Computed values

non-crystalline In–Ga–Zn oxide with [In]:[Ga]:[Zn] = 4:2:3, O atom (of a hydroxyl; neighbours In at 2.08 Å (which has 6 O), In at 2.18 Å (5 O), Zn at 2.27 Å (5 O); H at 1.010 Å; 1.01 Å from the defect) at interstitial H (charge +1; as a hydroxyl; nearest metals Zn at 2.5 Å, Zn at 2.5 Å, In at 2.5 Å, Ga at 2.8 Å and Ga at 2.8 Å) by LAK ΔSCF on r2SCAN geometries (remark: a learned potential made the glass; without the cell's charged background, about 0.2 eV higher per unit of positive charge) => O 1s binding energy relative to the average for oxygen in the defect-free film 0.87 eV
gaseous Sb(SiMe3)2, name: bis(trimethylsilyl)antimony by PBE0-D3(BJ)//ωB97X-D3(BJ) (remark: not checked against measurements) => IE_v 7.39 eV, VEA 1.48 eV, adiabatic electron affinity EA_ad 1.67 eV, vertical detachment energy of the anion 1.84 eV
I in place of one Rh atom in the top plane of the stepped Rh(211) surface, I relaxes off the site by r2SCAN+rVV10 on rescaled rev-vdW-DF2 geometries (remark: the same calculation in rev-vdW-DF2 missed its lab check on pure metals; the slab may have a lower magnetic state) => substitution energy ΔE_sub (I source: HI gas minus 0.5 H2, Rh sink: solid Rh) -2.29 eV, energy of segregation from the corresponding site 4.5 Å deep to this site (negative if favorable) -4.90 eV
the aqueous reaction H2O2 + W(O)2(OH)(OW(O)2(OH)) → W(O)2(OH)2 + W(O)2(OH)(OOH), undissociated molecules at 1 mol/L in pure water, no explicit solvent by DLPNO-CCSD(T)/CBS//B3LYP-D4 plus ωB97M-V/SMD solvation (remark: checked against only a few measurements) => Gibbs free energy change for the reaction at 25 °C 23.8 kJ/mol
the aqueous oxidation of the Si-Si bond of SiH(GeH3)(SiH3)-SiH3 (a cluster model of SiGe) by peracetic acid, 3 further explicit waters, etchant at 1 mol/L, one-step oxidation by PBE0-D3(BJ)/SMD//B3LYP-D4 (remark: this method missed its lab check; the change with temperature is unreliable) => log₁₀(k_TST/s⁻¹) per bond (80 °C, [etchant] = 1 M) -3.7
H-covered Si(001)-2×1, reaction Si2H6(g) + H* → Si2H5* + H2(g) (exchange with a surface group; the molecule's Si atom gives one of its own H atoms to the leaving group, and takes the surface's) at a surface Ge atom next to Ge, 2.36 nm² cell by ωB97M-V//r2SCAN+rVV10 with a CCSD(T) cluster correction (remark: not checked against measurements) => E_ads before reaction (negative = bound) -0.50 eV, E(separated products) − E(separated reactants) -0.50 eV, product-complex energy relative to the separated reactants (products adsorbed, not yet desorbed) -0.57 eV, energy needed to release the adsorbed product into the gas phase 0.07 eV
SrTiO3 perovskite, (001) film clamped to the lattice of SrIrO3, space group Ima2 by r2SCAN+rVV10 (remark: not checked against measurements) => average bond length at the Sr sites 2.747 Å, min. Sr bond length 2.634 Å, effective coordination number (ECoN) of Sr 11.5, largest Sr displacement magnitude u_max from ideal positions 0.09 Å, average bond length at the Ti sites 1.948 Å, min. Ti bond length 1.890 Å
gas-phase negative ion formation via e⁻ + CH3CHFCH3 → CH3CFCH3⁻ + H, parent molecule: 2-fluoropropane by r2SCAN-D4//ωB97X-D3(BJ) (remark: not checked against measurements) => thermochemical onset at 0 K 3.89 eV
Cu [Fm-3m], C-N pair (interstitial C and interstitial N), 108-site supercell, 4.38 Å apart, sharing no host neighbours, C beside 6 Cu, N beside 6 Cu by r²SCAN (remark: not checked against measurements; may not be converged with the k-mesh) => binding energy (positive for attraction) 0.001 eV
CH2CO* + O* → CHCO* + OH* step on the (10-15) surface of Ru by r2SCAN+rVV10//rev-vdW-DF2 (remark: the same calculation in rev-vdW-DF2 missed its lab check; a lower path, on which other bonds change too, may exist) => activation energy relative to the separately adsorbed reactants 1.83 eV
gas-phase reaction Mg(OEt)2 → Mg(OH)(OEt) + C2H4 by PBE0-D3(BJ) => modulus of the imaginary harmonic frequency of the transition structure 1295 1/cm, transition-state C-H bond length (bond being broken) 1.627 Å, transition-state O-C bond length (bond being broken) 1.599 Å, length of the incipient O-H bond at the first-order saddle point 1.103 Å
MoCoB [Pnma], r2SCAN structure, axes b < a < c by r2SCAN + SOC => average Fermi velocity 2.66 ×10⁵ m/s
YAG (Y3Al5O12), substitutional Ta impurity at the Al site (Ta_Al), on the 16a site with 6 O neighbours at a mean 1.92 Å by HSE => photoluminescence linewidth at 300 K for recombination of a valence-band hole with the defect in charge state +1 0.77 eV
Cl on O's site in amorphous In-Ga oxide (In:Ga = 1:1), at an O site originally bonded to Ga at 2.02 Å, In at 2.09 Å, In at 2.17 Å, In at 2.33 Å, Fermi level at the conduction band minimum, against ½Cl2 and ½O2 by DD-PBE0 (remark: a learned potential made the glass; not checked against measurements; one site in one model) => E^f (q = +1) 2.87 eV
F2 adsorbate on the clean (0001) surface of cobalt, coverage 1.19 per nm², reacted: split into 2 × F (on Co), 1 F-F bond opened by RPBE (remark: the same calculation in r2SCAN+rVV10 missed its lab check) => reaction energy for chemisorption from the gas, with reaction at the surface (negative = exothermic) -5.87 eV
HfZrO4 (hafnium zirconium oxide) [Pc, no. 7], pair made of a H interstitial and interstitial O (H_i–O_i), polar orthorhombic phase, Hf and Zr in alternate (001) planes, charge -3, C1 symmetry by r²SCAN => length of the shortest H–Zr bond at the defect center in a supercell of 96 lattice sites with single-k-point sampling 1.919 Å, average O–Zr bond length (2 bonds of the defect O, 96-site supercell, single k-point) 2.071 Å, net μ_spin 0 Bohr magnetons
Ge_Mo defect at a depth of 4.6 Å in Mo/Si-terminated tetragonal MoSi2(110) by BEEF-vdW on rescaled rev-vdW-DF2 geometries (remark: the same calculation in rev-vdW-DF2 missed its lab check on pure metals) => substitutional formation energy E_form (Ge supplied by solid germanium, Mo removed to solid molybdenum) 5.08 eV
t-phase (P42/nmc) HfO2 with La and Sc dopants on 6.25% and 6.25% of the cation sites and compensating vacancies on 3.12% of the O sublattice, stress-free, one quasi-random Hf28La2Sc2O62 cell by r2SCAN+rVV10 (remark: the tetragonal cell is distorted, and is tetragonal only on average) => O effective coordination number 3.4, d_mean(O), bond length 2.142 Å
hydroxylated α-Al2O3(0001) (15.3 bridging OH/nm²), Al atom (bonded to 3 C, and to O of the surface) of intact adsorbed AlEt3, coverage 0.73 per nm² by r2SCAN+rVV10 => shortest Al–C bond length 2.00 Å, d_max(Al–C) 2.01 Å, Al–O bond length to the surface 1.94 Å, height h above the top non-H atom of the adsorbate-free slab 2.1 Å
the reaction SiCl2N(C(CH3)(NCH3))(CH3)* → SiClN(C(CH3)(NCH3))(CH3)* + Cl* on Si-terminated NiSi2(111) by rev-vdW-DF2 => breaking Si-Cl bond distance at the TS 2.50 Å, magnitude of the imaginary vibrational wavenumber at the saddle point, slab kept rigid 90 1/cm, total net Bader charge of the adsorbed species in the TS geometry -0.51 e, ZPE(TS) − ZPE(reactant state) -0.01 eV
Nb3P (niobium phosphide) [P42/n, no. 86] by rev-vdW-DF2 (remark: not checked against measurements) => ΔG_f at T = 200 °C (harmonic, reference states: solid Nb, black P) -0.635 eV per atom, ΔG_f at T = 300 °C (harmonic, reference states: solid Nb, black P) -0.630 eV per atom, ΔG_f at T = 400 °C (harmonic, reference states: solid Nb, black P) -0.625 eV per atom
antipolar orthorhombic (Pbca) ZrO2 with Sr on 3.12% of the cation sites and compensating vacancies on 1.56% of the O sites, clamped to the polar phase's (001) plane at -2% biaxial strain, in its own lowest orientation, one quasi-random Zr31SrO63 cell by r²SCAN (remark: not checked against measurements) => relative energy (polar Pca2_1 film = 0) -38.8 meV per formula unit
NH3 adsorbed on Al-terminated Al3Ta(110) by RPBE//rev-vdW-DF2 (remark: the same calculation in rev-vdW-DF2 missed its lab check on binding energies) => harmonic Gibbs free energy of adsorption at 10 Pa and 200 °C 0.54 eV, harmonic Gibbs free energy of adsorption at 10 Pa and 300 °C 0.75 eV, harmonic Gibbs free energy of adsorption at 10 Pa and 400 °C 0.96 eV
amorphous silicon oxyfluoride (SiOF) whose F atomic fraction is 7% (represented by Si36F8O68), reaction Si-F + NH3 → Si-NH2 + HF of one molecule with one Si-F bond, at one 1.58 Å bond picked for a low transition state, with the attacked Si bonded to F at 1.58, O at 1.60, O at 1.61 and O at 1.62 Å, and the leaving F to Si at 1.58 Å, the 1st of 2 such by r2SCAN+rVV10 (remark: the glass is a bond-switching model; other bonds change too; the highest of 2 saddles; rough, as the saddle's unstable mode wasn't resolved) => zero-point energy correction to the transition-state energy relative to the free gas and the empty glass 0.04 eV
transition state of the gas-phase oxidative addition Rh(MeCp) + H2O → RhH(MeCp)(OH), triplet path by ωB97X-D3(BJ) => bond-breaking O···H distance 1.48 Å, Mayer bond order (MBO) of the O–H bond being broken 0.33, Rh···O separation in the nascent bond 2.04 Å, Rh–O Mayer bond order (forming bond) 0.60, Rh···H separation in the nascent bond 1.58 Å, Rh–H Mayer bond order (forming bond) 0.63
gas-phase dissociation SiEtCl → SiEt + Cl by CCSD(T)//ωB97X-D3(BJ) (remark: not checked against measurements) => ΔE_diss(0 K) 4.51 eV
wurtzite GaN with Sc on 50% of the cation sites, with the dopants filling adjacent basal planes in turn, stress-free, Ga24Sc24N48 cell, single domain by r²SCAN (remark: not checked against measurements) => piezoelectric tensor element e33 1.13 C/m², piezoelectric tensor element e31 -0.35 C/m², piezoelectric tensor element e15 -0.29 C/m², clamped-film piezoelectric coefficient e31,f -0.89 C/m²
diamond-cubic Ge [Fd-3m], interstitial P, charge +1 by r²SCAN => distance between P and its 6th closest Ge neighbour 3.26 Å, spring constant along the line from phosphorus to the 6th closest germanium atom 0.3 eV/Å²
amorphous TiO2 with 4.1 OH per nm², full inhibitor layer of pyridine (bound by pyridine + H* → C5H6N*), 1.46 nm² cell, 1.4 molecules per nm² by r2SCAN+rVV10 (remark: one more molecule would fit; one patch of a glass that a learned potential made) => mean Bader charge summed over the atoms of a molecule's largest adsorbed fragment 0.86 e, change in the cell's dipole moment from the uninhibited surface (positive if its positive end points outward) 1.18 e Å
reaction of CH3C(O)OOH with SiHF2(GeH3) in water to give CH3COOH and SiHF2(OGeH3), undissociated molecules at 1 mol/L in pure water, no explicit solvent by LC-ωPBE-D3(BJ)/SMD//B3LYP-D4 (remark: checked against only a few measurements) => Gibbs free energy change for the reaction at 25 °C -477.2 kJ/mol
methylated a-SiO2 (SiOCH model) with 2.8 Si-CH3 and 1.4 OH per nm², reaction O-[C4H12NSi]* + Hf(NMe2)4 → O-Hf(NMe2)3* + [C4H12NSi]NMe2 (Hf(NMe2)4 = tetrakis(dimethylamido)hafnium) at a full inhibitor layer of bis(dimethylamino)dimethylsilane (bound by SiMe2(NMe2)2 + H* → SiC4H12N* + C2H7N; 0.7 per nm²), 1.45 nm² cell by r2SCAN+rVV10 (remark: not checked against measurements; one patch of a glass that a learned potential made; the slab may have a lower form) => transition-state energy relative to the separated reactants 1.22 eV, activation barrier from the adsorbed state 2.03 eV, ΔE, separated reactants → adsorbed products -0.76 eV, E(separated products) − E(separated reactants) -0.47 eV
NbAs [I41md], free-standing 0.96 nm diameter [110] nanowire, 20 atoms per repeat, as Nb10As10, 300 K, current along the wire by RPBE on rescaled r2SCAN geometries (remark: not checked against measurements; partly reconstructed from the ideal cut) => ballistic conductance for a Fermi level shift of -0.2 eV 3.46 G₀, ballistic conductance for a Fermi level shift of -0.1 eV 3.18 G₀, ballistic conductance for a Fermi level shift of +0.1 eV 3.73 G₀, ballistic conductance for a Fermi level shift of +0.2 eV 3.91 G₀